r²SCAN with the gap of HSE06, with independent particles predicts that YSb3Se6 (No. 11) has a largest principal refractive index at 1310 nm of 3.53.
r²SCAN with the gap of HSE06, with independent particles gives MgGeSe2 (R-3m) a largest principal refractive index at 1310 nm of 3.52.